Computed values

clean Co(0001), ordered monolayer of the alkyne C10H18 (R-C≡CH → RCC* + ½ H2, R = octyl), packing density 5.44 molecules/nm², 2 per supercell
functional: BEEF-vdW on rev-vdW-DF2 geometries
remark: not checked against measurements; uncertain by about 0.2 μB
adsorption-induced change in the spin magnetic moment of the ferromagnetic slab: -1.0 μB per molecule